Simulation summary

Compound & Space group & Method & Hole effective mass along a direction 2° from [10$\bar{1}$] [m_0] & Hole eff. mass (22° from bc-plane normal) [m_0] & Hole mass along the b-axis [m_0] \\
\hline
BiNaK2Br6 & P2_1/c, #14 & r²SCAN+rVV10 & 8.6 & 13 & 16 \\